Calculated properties

Within r²SCAN, the (01-12) surface of Y2MgCS2 in P-3m1 is found to have an ionization potential of 4.09 eV.